Simulation summary

r2SCAN gives amorphous Si3N4 with one added Sr atom (charge +2, mean over cells' lowest sites) (remark: this method missed its lab check; a learned potential made the glass; the guest binds to a flaw of the glass in some cells) a d_min(Sr–X), X = any neighbouring atom of 2.45 Å.